{"compound": "ScHfZrRh", "space_group": "P4mm", "method": "DFT-r2SCAN", "electronic density of states N(EF) with SO coupling [per eV per atom]": 0.80, "cohesive energy Ec including the spin-orbit interaction [eV/atom]": 5.71}
{"compound": "TiPd4Zn2Sn", "space_group": "P4/mmm", "method": "DFT-r2SCAN", "electronic density of states N(EF) with SO coupling [per eV per atom]": 0.61}